formula, symmetry, system, method, result
Zn7S2Se2Te3, C2/m, -, DFT-PBEsol, density of states N(E) averaged over approximately E_F ± 0.4 eV 0.232 states/eV per atom
HfAg3F7, Cm, uniaxial strain ∥ [100]: -2.4%, hybrid DFT (HSE06), theoretical smallest direct gap 3.423 eV